Computed values

Ca-Mg-Al compound Ca3Mg2Al (P4/mmm)
functional: r2SCAN
imaginary part of the interband dielectric function at 0.5 eV: 67
imaginary part of the interband dielectric function at 0.75 eV: 25
imaginary part of the interband dielectric function at 1 eV: 12
imaginary part of the interband dielectric function at 1.25 eV: 8.1
imaginary part of the interband dielectric function at 1.5 eV: 13
imaginary part of the interband dielectric function at 2 eV: 12

barium cobalt ruthenium oxide (BaCoRuO5) (P-1)
functional: r2SCAN+U
2p-projected electron count per O site in the occupied bands: 5.0
centroid of the occupied O 2p PDOS (E_VBM = 0): -3.32 eV

Ti-Ta-Nb compound TiTa3Nb (C2/m)
functional: r2SCAN
elastic constant C11: 255 GPa
elastic constant C12: 151 GPa
elastic constant C13: 135 GPa
elastic constant C22: 247 GPa
elastic constant C23: 130 GPa
elastic constant C33: 255 GPa

Ca-Pd-Pt-Ga compound Ca2PdPt3Ga4 (P-4m2)
functional: r2SCAN
imaginary part of the interband dielectric function at 3 eV: 6.4
imaginary part of the interband dielectric function at 5 eV: 5.8

cesium plutonium chloride (Cs3PuCl7) (Cm)
functional: r2SCAN+U
energy above the ground-state hull: 48 meV/atom
density: 3.55 g/cm3

calcium lead neptunium oxide (Ca2PbNpO6) (R3)
functional: r2SCAN
unsigned on-site spin magnetic moment (Np, w/ SOC): 0.96 Bohr magnetons

Mg-Ag compound Mg7Ag2 (P-3m1)
functional: r2SCAN
4d-projected electron count per Ag site in the occupied bands: 9.9
normalized first moment of the occupied Ag 4d projected density of states about EF: -5.44 eV

Y-Sc-Ni-Ir compound YScNiIr (F-43m)
functional: r2SCAN
plasma frequency: 5.51 eV
Fermi-surface rms average of vF: 6.30 ×10⁵ m/s
product of resistivity and mean free path: 10.4 ×10⁻¹⁶ Ω m²

Y5Mn2Te2 (Cmcm)
functional: r2SCAN+rVV10
K0: 60 GPa

barium magnesium germanide (BaMgGe) (P4/nmm)
functional: r2SCAN
electric field gradient (EFG) Vzz at barium nuclei: 4.71 ×10²¹ V/m²
electric field gradient asymmetry η at the barium nucleus: 0.00
size of the Ba NMR quadrupolar coupling CQ: 26.9 MHz
highest nuclear quadrupole resonance frequency of barium: 13.4 MHz
electric field gradient (EFG) Vzz at magnesium nuclei: 0.02 ×10²¹ V/m²
electric field gradient (EFG) Vzz at germanium nuclei: 2.61 ×10²¹ V/m²

Ag3SbBr2F6 (C2/m)
functional: r2SCAN
size of the Br NMR quadrupolar coupling CQ: 115 MHz
highest nuclear quadrupole resonance frequency of bromine: 62.0 MHz

sodium calcium bismuth oxide (Na3Ca2BiO6) (Fddd)
functional: HSE06
calculated minimum direct band gap: 3.36 eV
calculated band gap with SOC: 3.37 eV
calculated lowest direct energy gap with spin–orbit effects: 3.37 eV

NaCdPO4 (Pnma)
functional: r2SCAN
calculated minimum direct band gap: 3.75 eV

Cr-Pd-Cu compound CrPd12Cu3 (P4/mmm)
functional: r2SCAN
average net Bader charge per Cr atom: 1.05 e
average net Bader charge per Pd atom: -0.16 e
average net Bader charge per Cu atom: 0.31 e

Au-Zn-Ga compound Au5Zn2Ga2 (C2/m)
functional: r2SCAN
modulus of rigidity: 16.2 GPa
modulus of elasticity: 45.9 GPa
ν: 0.42
density: 12.8 g/cm3
incompressibility K: 81.2 GPa
universal elastic anisotropy (AU): 7.7

Cs3Mn2I8 (R-3m)
functional: r2SCAN+U+rVV10
magnetic moment on the manganese atom: 4.39 Bohr magnetons